First-principles data

crystal	symmetry	system	method	remark	result
fluorinated bixbyite Y₂O₃(111) with 3.1 bridging F per nm²	-	recoil ejection of O from the surface, kick along the outward normal to the O atom, which has 3 O-Y bonds to the surface and lies 0.55 Å below the highest atom, 1.94 nm² cell at 0 K, one trajectory after a recoil of 10.79 eV	r²SCAN molecular dynamics	-	instantaneous E_k of O in the surface-normal direction at 48.38 fs 1.89 eV; instantaneous E_k of O in the surface-normal direction at 59.63 fs 1.58 eV; instantaneous E_k of O in the surface-normal direction at 71.72 fs 1.38 eV
a-Al₂O₃ on bixbyite-type In₂O₃(001)	-	O atom (bonded to 3 Al at 1.82 to 1.97 Å; 3.2 Å from the defect's centre; 2.3 Å into the amorphous Al2O3 from the interface) at an O vacancy with added Cl (charge +1; 2.1 Å into the amorphous Al2O3 from the interface) in a stack	DFT-HSE06	one small model of the interface; includes a wider rearrangement of the stack	oxygen partial atomic charge (IAO scheme, ground state) -0.89 e
fluorite CaF₂	-	Hᵢ-La_{Ca}, in its lowest form at each charge	DD-r²SCAN	not checked against measurements	defect relaxation volume for q = 0 13.2 Å³; min. slope of formation energy vs. (001) biaxial tensile strain across orientational variants of the defect, charge 0 -131 meV/%; maximum dE_f/dε over defect orientations for biaxial tensile strain in the (001) plane, charge state 0 -102 meV/%; strain derivative of the defect formation energy for uniaxial stress along [110] (tensile strain positive), charge state 0, minimum over defect orientations -36 meV/%; dE_f/dε for uniaxial stress ∥ [110] (ε > 0 in tension, q = 0, max. over orientations) -28 meV/%
amorphous mixed oxide of indium, gallium and zinc in the atomic proportions 3:2:1	-	O atom (bonded to 2 In and 2 Ga at 1.85 to 2.63 Å), defect-free, quenched sample 3	HSE06 on r²SCAN geometries	such values missed their lab check; a learned potential made the glass	¹⁷O C_Q 4.08 MHz
N_O-H complex near the a-Al₂O₃/a-In₃GaZn₂O₈ interface	-	6.9 Å into the amorphous In3GaZn2O8 from interface 1	TASK	one site in one model; one charge is only metastable; the glass itself may hold the carrier; its depth differs with its charge; the same calculation in HSE06 missed its lab check	Fermi level above the amorphous In₃GaZn₂O₈ VBM at which charge states +2 and +1 have equal formation energy -0.07 eV
amorphous In-Ga-Zn oxide (In:Ga:Zn = 4:1:1)	-	O atom (bonded to 4 In; 3.53 Å from the defect) at an O vacancy holding one H (charge +1; as H on metal; the missing O was bonded to 4 In; nearest metals In at 2.1 Å, In at 2.2 Å, In at 2.3 Å, In at 2.8 Å and In at 3.8 Å)	LAK on r²SCAN geometries	such values missed their lab check; a learned potential made the glass	¹⁷O C_Q -2.81 MHz
[Ca(C₃H₃O₄)(H₂O)₆]⁺(aq) + H₂O(aq) ⇌ [Ca(C₃H₂O₄)(H₂O)₇](aq) + H⁺(aq)	-	ligand, in any protonation state: malonate	LC-ωPBE-D3(BJ)/SMD//B3LYP-D4 with no outer waters and a literature proton hydration energy	the same calculation in ωB97M-V/SMD missed its lab check; the method's mean absolute error on like measurements is 4.1 log units	dissociation constant (pKa, 25 °C) 10.0
amorphous Ga-Zn oxide (Ga:Zn = 1:5)	-	O atom (bonded to 4 Zn; 3.93 Å from the defect) at interstitial H (charge +1; as a hydroxyl; nearest metals Zn at 2.4 Å, Ga at 2.5 Å, Zn at 2.6 Å, Ga at 2.6 Å and Zn at 2.8 Å)	LAK on r²SCAN geometries	such values missed their lab check; a learned potential made the glass	¹⁷O C_Q 1.76 MHz
C	Fd-3m	Zr on C's site, in its lowest form at each charge	DD-r²SCAN	-	defect relaxation volume for q = 0 16.0 Å³; rate of change of formation energy with (001) in-plane biaxial tensile strain at charge 0 -837 meV/%; strain derivative of the defect formation energy for uniaxial stress along [110] (tensile strain positive), charge state 0, minimum over defect orientations -535 meV/%; dE_f/dε for uniaxial stress ∥ [110] (ε > 0 in tension, q = 0, max. over orientations) -294 meV/%
zinc-blende GaAs	F-43m	Ga on As's site next to S on As's site, charge -1, Cs symmetry, atom: the defect's S, with 4 Ga as neighbours	PBEsol at r²SCAN's lattice	-	Einstein wavenumber ν̃_E in the stiffest direction with the remaining atoms held fixed (supercell of 64 sites, one k-point) 246 cm^-1
bulk diffusion of Ta in fcc Ir	-	-	DFT-PBEsol	the same calculation in r2SCAN missed its lab check	E_m(Ta_Ir–V_Ir) 2.95 eV
first transition state in the aqueous cleavage of the Si-Si bond of Si(OH)3-Si(SiH3)2GeH3 (a cluster model of SiGe) by F⁻	-	3 further explicit waters, etchant at 1 mol/L, associative path; at this point: Si-F forms	ωB97M-V/SMD//B3LYP-D4	-	Wiberg bond index (WBI) for the Si-Si bond to the departing group 0.84; intrinsic atomic orbital (IAO) charge on the Si center 1.59 e; q_IAO(leaving Si) -0.23 e; WBI(Si–F, forming) 0.20
Ni(acac)2 adsorbed on Al/Ni-terminated NiAl(110) precovered with 1.8 CH3CH(CH2)CH3 per nm²	-	1.64 nm² cell, acac: acetylacetonate	r²SCAN+rVV10//rev-vdW-DF2	the same calculation in rev-vdW-DF2 missed its lab check on clean surfaces	E_ad (negative = bound) -2.44 eV; change in E_ads with respect to the pristine surface (positive = less strongly bound) -0.09 eV
HCOO adsorbed on C₂H₅-precovered Ru(0001) with 4.9 C₂H₅ per nm²	-	1.02 nm² cell	rev-vdW-DF2	the layer has a lower arrangement that the search missed; the search may have missed a lower arrangement of the layer	net QTAIM charge on the adsorbate -0.66 e; ΔΦ_ads -0.09 eV; harmonic ν_max of the adsorbate 2900 cm^-1
YF₃(010) facet	-	reaction Y(HCOO)* + F* + HCOOH(g) → Y(HCOO)2* + HF(g) at a top Y atom (originally bonded to 8 F), 1.66 nm² cell	rev-vdW-DF2//r²SCAN+rVV10	not checked against measurements	reaction energy of the ligand's uptake -0.13 eV
diamond cubic Si	Fd-3m, no. 227	Cuᵢ, charge 0, spin 1/2, about Td symmetry, nucleus: Si with 4 Si at 2.36 Å, 4.69 Å from the atom with the most spin, mean of 4 alike	DD-PBE0 on HSE06 geometries	probably depends on the cell's size; the isotropic part lacks core polarization	isotropic part of the ²⁹Si hyperfine tensor -25.0 MHz; axial component b of the ²⁹Si hyperfine tensor (A∥ = a + 2b) -0.30 MHz
α-cristobalite SiO2(101) with 4.9 single silanols per nm²	-	band of the Hf-O stretch of O bonded to Hf and Si (mixed with the Hf-O stretch of OH bonded to Hf; one mode per cell) at the reacting site after the step Hf-O-H* + SiH(NMe2)3 → Hf-O-SiH(NMe2)2* + HNMe2 (earlier: HfCl4 binds at O-H and loses Cl as HCl, then H2O replaces the grafted group's Cl with OH, releasing HCl (three times)), 1.6 nm² cell	rev-vdW-DF2	such values missed their lab check in r2SCAN+rVV10; the product may have lower forms; less sure, as it couples to atoms that were held	harmonic frequency 543 cm^-1
gas-phase dissociative electron attachment e⁻ + Ta(vinyl)Cl4 → Ta(vinyl)Cl3 + Cl⁻	-	-	CCSD(T)//ωB97X-D3(BJ)	not checked against measurements	E_th (thermochemical, 0 K) 0.24 eV
gaseous Se(OH)	-	name: hydroxoselenium	G0W0@ωB97X-D3(BJ)//ωB97X-D3(BJ)	not checked against measurements	binding energy of the occupied level numbered 7 from the HOMO, degenerate sets counted once 17.0 eV; binding energy of the occupied level numbered 8 from the HOMO, degenerate sets counted once 17.3 eV; binding energy of the occupied level numbered 9 from the HOMO, degenerate sets counted once 21.5 eV; binding energy of the occupied level numbered 10 from the HOMO, degenerate sets counted once 22.4 eV; binding energy of the occupied level numbered 11 from the HOMO, degenerate sets counted once 32.3 eV
non-crystalline In-Ga oxide of metal composition In:Ga = 1:5	-	Ga atom (bonded to 4 O; 3.22 Å from the defect) at an O vacancy (charge +2; the missing O was bonded to 1 In and 2 Ga; nearest metals Ga at 1.7 Å, Ga at 2.3 Å, In at 2.5 Å, Ga at 3.0 Å and Ga at 3.2 Å)	HSE06 on r²SCAN geometries	such values missed their lab check; a learned potential made the glass	nuclear quadrupole coupling constant C_Q of ⁷¹Ga -20.7 MHz
amorphous InGaZnO4	-	O atom (neighbours Ga at 1.94 Å (which has 3 O), Zn at 1.97 Å (4 O), In at 2.12 Å (5 O), Zn at 2.14 Å (4 O); 3.43 Å from the defect) at an O vacancy holding one H (charge 0; as H on metal; the missing O was bonded to 1 Ga and 2 Zn; nearest metals Ga at 1.9 Å, Zn at 1.9 Å, Zn at 2.2 Å, Zn at 3.4 Å and Ga at 3.8 Å)	HSE06 on r²SCAN geometries	not checked against measurements; a learned potential made the glass; it may ionize in a larger cell; this form is never the stable one in HSE06	isotropic hyperfine interaction constant of the ¹⁷O nucleus -125 MHz; ¹⁷O hyperfine tensor eigenvalue closest to zero -113 MHz; intermediate-magnitude principal value of the ¹⁷O hyperfine tensor -114 MHz; principal ¹⁷O HFCC (largest in magnitude) -148 MHz
an O vacancy with added H near the interface of amorphous ZrO2 on amorphous Al2O3	-	0.9 Å into the amorphous Al2O3 from interface 1	TASK	one site in one model; a nearby site is lower; a lower state of another sort isn't counted; the same calculation in HSE06 missed its lab check	Fermi level above the amorphous ZrO₂ VBM at which charge states +1 and 0 have equal formation energy 4.33 eV
Fe(110) with an adatom	-	reaction Fe* + Hhfac(g) → Fe(hfac)* + 0.5 H2(g) at the added Fe atom (originally bonded to 4 Fe), 1.44 nm² cell	r²SCAN+rVV10	not checked against measurements	reaction energy of the ligand's uptake -3.06 eV
amorphous mixed oxide of indium, gallium and zinc in the atomic proportions 1:4:1	-	O atom (bonded to 1 In and 3 Ga; 3.50 Å from the defect) at interstitial H (charge -1; as a hydroxyl; nearest metals Ga at 2.5 Å, Ga at 2.5 Å, Ga at 2.7 Å, Ga at 2.9 Å and Zn at 2.9 Å)	DFT-r2SCAN	not checked against measurements; a learned potential made the glass; metals trap two of the electrons, and in HSE06 such forms are almost never as stable as charge +1; includes a lasting rearrangement of the glass; without the cell's charged background, about 0.2 eV higher per unit of positive charge; with the core hole its sign may differ	O 1s BE shift (initial state only) vs. mean O BE of the defect-free film -0.15 eV; O 1s binding energy shift without final-state effects, relative to the same atom in the absence of the defect -0.13 eV
single chromium atom supported on bare m-ZrO₂(-111)	-	-	transition-state theory on rev-vdW-DF2 with r²SCAN+rVV10's prefactor	the same calculation in r2SCAN+rVV10 missed its lab check on barriers; assumes that the spin changes freely along the path	hopping rate per path in the easiest direction at 25 °C 0.092 s⁻¹; hopping rate per path in the easiest direction at 100 °C 81 s⁻¹; hopping rate per path in the easiest direction at 250 °C 190000 s⁻¹; hopping rate per path in the easiest direction at 400 °C 1.4e+07 s⁻¹
pyridine adsorbed on GaN(10-10), with one NH2 on each top Ga and one H on each top N	-	coverage 1.01 per nm², intact	HSE06-D3//r²SCAN+rVV10	not checked against measurements	energy of adsorption, negative when adsorption is favorable -0.55 eV
gas-phase dissociation Ni(NMe2)2⁺ → Ni(NMe2) + NMe2⁺ (rearranged)	-	-	ωB97M-V//ωB97X-D3(BJ)	not checked against measurements; a ground state's spin is unsure; spin-contaminated	energy of dissociation at 0 K 1.80 eV
adsorbate-free GaSb(110)	-	recoil ejection of Sb from the surface, kick along the outward normal to the Sb atom, which has 3 Sb-Ga bonds to the surface and is outermost, 1.58 nm² cell at 0 K	RPBE on r²SCAN geometries	not checked against measurements	unrelaxed removal energy of neutral Sb (all atoms fixed) 4.39 eV
layered hexagonal AlN alloyed with Zn and Hf (8.33% and 8.33% of the cation sublattice, respectively), flat layers imposed	-	clamped to the wurtzite phase's (0001) plane at -1% biaxial strain, one quasi-random Al40Zn4Hf4N48 cell	r²SCAN+rVV10	-	average volume per cation 19.46 Å³; c-to-a ratio 1.466; average in-plane stress (positive = tensile, negative = compressive) -35.4 GPa
clean InAs(110)	-	reaction Te(C2H5)2(g) → TeC2H5* + C2H5* (dissociative adsorption; TeC2H5 goes to the In atom and C2H5 to the As atom) at two bonded surface atoms (bare In and bare As), 1.57 nm² cell	RPBE//r²SCAN+rVV10	not checked against measurements	adsorption energy before reaction (negative if bound) -0.21 eV; reaction energy relative to the separated reactants -0.31 eV
bare AlN(10-10)	-	ordered monolayer of the thiol C6HF5S (R-SH → RS* + H*, R = pentafluorophenyl, H* on a surface anion), 2.59 molecules per nm², 2 per cell	rev-vdW-DF2	this kind of calculation missed its lab check; such changes were mostly too negative	ΔΦ (vacuum level shift, no band bending) 0.45 eV
reaction Ni(CH2CHCH2)(Cp)* → Ni(Cp)* + CH2CHCH2* on Ni-terminated δ-Ni2Si(100) (axes b < a < c) precovered with 22.9 Ni per nm²	-	1.05 nm² cell	RPBE//rev-vdW-DF2	an adsorbate's ring lies on the surface, and has nearly left its metal; an adsorbed state may be short-lived; the barrier may be too high, as the path starts above the reactants' lowest state; the program warned about an electronic state; no saddle was found on the path	ΔE_max of the proposed path vs. adsorbed reactant 0.26 eV